Calculated properties

α-titanium nitride iodide (Pmmn, no. 59), niobium atom occupying a titanium lattice site, host decomposition products as atomic reservoirs
functional: r2SCAN+rVV10 with HSE06 band edges
remark: further charges may be stable
formation energy with Fermi level at valence band top (charge +1): -0.65 eV
formation energy with Fermi level at valence band top (charge 0): -0.10 eV

bismuth orthoborate (P21/c, no. 14), europium atom occupying a bismuth lattice site, under the most favorable growth conditions for the defect
functional: r2SCAN with HSE06 band edges
formation energy with Fermi level at valence band top (charge 0): 0.61 eV

ordered Ba0.75Sr0.25O (Cmmm, no. 65), barium on the strontium site, under the most favorable growth conditions for the defect
functional: r2SCAN with HSE06 band edges
remark: Its formation energy is below zero at every Fermi level, so either the crystal takes up this defect in bulk, or a competing phase that would limit it isn't listed
formation energy with Fermi level at valence band top (charge +1): -0.41 eV
formation energy with Fermi level at valence band top (charge 0): -0.19 eV

perovskite strontium stannate (Pnma, no. 62), antimony atom occupying a tin lattice site, under the most favorable growth conditions for the defect
functional: r2SCAN with HSE06 band edges
remark: further charges may be stable
formation energy with Fermi level at valence band top (charge 0): 0.67 eV

ZnAl10O16 (R3m, no. 160), zinc on the aluminum site, 3a position (0, 0, 0.62), optimal growth conditions for forming this defect
functional: r2SCAN with HSE06 band edges
remark: further charges may be stable
formation energy with Fermi level at valence band top (charge +1): 2.01 eV

niobium pentoxide (P1, no. 1), molybdenum atom occupying a niobium lattice site, 1a position (0.71, 0.47, 0.0), optimal growth conditions for forming this defect
functional: r2SCAN with HSE06 band edges
remark: further charges may be stable
formation energy with Fermi level at valence band top (charge +1): -2.30 eV
formation energy with Fermi level at valence band top (charge 0): 0.29 eV

MoO3 (P63/m), W on Mo's site, in equilibrium with the phases into which the crystal would decompose
functional: r2SCAN with HSE06 band edges
formation energy with Fermi level at valence band top (charge +1): -0.39 eV
formation energy with Fermi level at valence band top (charge 0): 0.59 eV

Mg6GeO8 (Fm-3m, no. 225), oxygen self-interstitial, under the most favorable growth conditions for the defect
functional: r2SCAN with HSE06 band edges
formation energy with Fermi level at valence band top (charge +2): 0.81 eV

α-TiNBr (Pmmn), Br on N's site, in equilibrium with the phases into which the crystal would decompose
functional: r2SCAN+rVV10 with HSE06 band edges
remark: further charges may be stable
formation energy with Fermi level at valence band top (charge +2): -0.85 eV
formation energy with Fermi level at valence band top (charge +1): 0.71 eV

RbPaS3 (Pm-3m, no. 221), sulfur monovacancy, under the most favorable growth conditions for the defect
functional: r2SCAN+rVV10 with HSE06 band edges
remark: further charges may be stable
formation energy with Fermi level at valence band top (charge 0): 1.88 eV

Al2Ge2O7 (C2/c), Sb on Ge's site, in the growth that favours it most
functional: r2SCAN with HSE06 band edges
formation energy with Fermi level at valence band top (charge +1): -1.46 eV
formation energy with Fermi level at valence band top (charge 0): 2.28 eV
formation energy with Fermi level at valence band top (charge -1): 6.11 eV

Ba4Ti3O10 (Fmm2, no. 42), carbon atom occupying an oxygen lattice site, position 8d, fractional coordinates 0.24, 0, 0.27, growth limit with the lowest E_form for this defect
functional: r2SCAN with HSE06 band edges
remark: further charges may be stable
formation energy with Fermi level at valence band top (charge +4): -6.68 eV
formation energy with Fermi level at valence band top (charge +3): -3.95 eV
formation energy with Fermi level at valence band top (charge +1): 1.34 eV

ZnSn2O5 (Cmcm, no. 63), zinc self-interstitial, under the most favorable growth conditions for the defect
functional: r2SCAN with HSE06 band edges
remark: further charges may be stable
formation energy with Fermi level at valence band top (charge 0): 0.74 eV

Ca2Ge7O16 (P-4b2), Al on Ge's site, site 4g at 0.37 0.87 0, in the growth that favours it most
functional: r2SCAN with HSE06 band edges
formation energy with Fermi level at valence band top (charge 0): 1.81 eV

beta-tellurium trioxide, niobium atom occupying a tellurium lattice site, host decomposition products as atomic reservoirs
functional: r2SCAN with HSE06 band edges
formation energy with Fermi level at valence band top (charge 0): 1.83 eV
formation energy with Fermi level at valence band top (charge -1): 3.04 eV

Ag2Ta4O11 (R-3c), W on Ta's site, site 6b at 0 0 0, in equilibrium with the phases into which the crystal would decompose
functional: r2SCAN with HSE06 band edges
formation energy with Fermi level at valence band top (charge +1): -1.32 eV
formation energy with Fermi level at valence band top (charge 0): 2.01 eV
formation energy with Fermi level at valence band top (charge -1): 5.52 eV
formation energy with Fermi level at valence band top (charge -2): 9.27 eV